Simulation summary

[DD-r2SCAN] 2H-AlN, substitutional nickel on the aluminum site, in its lowest form at each charge (remark: not checked against measurements): lowest principal elastic dipole moment at charge 0 (positive sign: defect expands the lattice) = 1.7 eV, second-largest principal component of the elastic dipole tensor for charge state 0 (positive if the defect expands the lattice) = 1.7 eV, largest principal value of the elastic dipole tensor in charge state 0 (positive for lattice expansion) = 2.1 eV
[HSE06] monoclinic HfO₂, interstitial nitrogen complexed with interstitial nitrogen, in its lowest form at each charge (remark: not checked against measurements): lowest principal elastic dipole moment at charge 0 (positive sign: defect expands the lattice) = 9.8 eV, second-largest principal component of the elastic dipole tensor for charge state 0 (positive if the defect expands the lattice) = 15.4 eV, largest principal value of the elastic dipole tensor in charge state 0 (positive for lattice expansion) = 18.0 eV